First-principles data

Within r2SCAN+rVV10, cotunnite (plumbous chloride) [#62] is found to have a mass per unit volume of 5.97 g cm⁻³, a formation energy with respect to competing phases of -754 meV atom⁻¹ and an atomization energy per atom of 3.37 eV per atom. Measurements on it find a density of 5.85 g/cm³ (cotunnite) and a cohesive energy of 2.7 eV per atom.
Within the study of adsorption in HSE06+D4 (starting from r2SCAN's structures), the (010) NiAuSb4 surface [#14] is found to have a H adsorption energy (HSE06+D4) of 0.23 eV, a Cl adsorption energy (HSE06+D4) of -0.46 eV and an E_ads(H) − E_ads(Cl) (HSE06+D4) of 0.69 eV.
Within DFT-r2SCAN, layered LiMoO2 [#166] is found to have an atomic volume of 8.9 A^3/atom.
Within DFT-r2SCAN, Y2Pt3In5 [Cmc21] is found to have a bulk modulus B of 103 GPa.
The (01-11) surface of Ti5TaC3 [P-3m1] was studied in DFT-r2SCAN, where its specific surface energy equals 2.53 J m⁻².
Within DFT-r2SCAN, TaPd5Au2 [#139] is found to have an atomic volume of 15.8 A^3/atom.
Interstitial C in NbSiO4 [I41/amd] was studied in DFT-r2SCAN (remark: with one O atom pushed out of its site), where its relaxation volume of one C interstitial equals 1.2 Å3.
LiZn3Ga [#63] was studied in a learned potential, on slabs that it relaxed and DFT didn't, where its area-weighted surface energy of the Wulff shape (MLIP-relaxed slabs, no DFT relaxation) equals 0.92 J m⁻², its Wulff area fraction of the main facet family from slabs relaxed with a machine-learning potential but not with DFT equals 29 %, its flatness of the Wulff polyhedron based on surface slabs relaxed only with a machine-learned force field equals 1.235, its elongation of the equilibrium crystal shape from slabs relaxed with a machine-learned potential rather than DFT equals 1.04 and its ECS sphericity from MLFF-relaxed slabs without DFT relaxation equals 0.95.